Computed values

O vacancy near the interface of HfO2/SiO2 on the Si(001) substrate, 0.1 Å into amorphous SiO2 from interface 1, the upper Si(001) face against SiO2 by HISS (remark: one site in one model; shallow levels aren't counted) → stable charge across the gap of Si 0.00 e
interstitial Si near the interface of Si4O5N2 on Si(001), 4.4 Å into the amorphous Si4O5N2 from interface 1, bonded to 1 N + 1 O at charge +2, bonded to 1 H + 1 N + 1 O + 1 Si at charge 0 by TASK (remark: one site in one model; shallow levels aren't counted; the defect moves or rebonds away from this site) → stable charge across the gap of Si 0.00 e
interstitial O near the interfaces of Hf0.5Zr0.5O2 on an interfacial SiO2 layer on Si(001), 4.6 Å into the amorphous Hf0.5Zr0.5O2 from interface 3, the second interface of SiO2 with Hf0.5Zr0.5O2, bonded to 1 Hf + 2 Zr at charge -2 by DFT-HSE06 (remark: one site in one model; shallow levels aren't counted) → stable charge across the gap of Si -2 e
Si on Al's site near the interface of Al2O3 on Si(001), 1.6 Å into the amorphous Al2O3 from interface 2, the lower (001) face of Si against Al2O3, at a site bonded to 4 O by DFT-r2SCAN (remark: one site in one model; shallow levels aren't counted) → stable charge across the gap of Si 1 e
Si dangling bond (backed by two O and one Si) with added CH3 near the interface of SiO2 on Si(110), depth in a-SiO2 = 1.4 Å, relative to interface 1 by DFT-HSE06 (remark: one site in one model; shallow levels aren't counted; a lower structure may be missing) → stable charge across the gap of Si 0.00 e